{"compound": "tetragonal LaMg6Ga2", "space_group": "P4/mmm, No. 123", "method": "r²SCAN", "shortest Ga–Ga distance [Å]": 2.47, "nearest-neighbour Mg–Ga distance [Å]": 2.77, "shortest Mg–Mg distance [Å]": 3.14, "nearest-neighbour La–Ga distance [Å]": 3.38}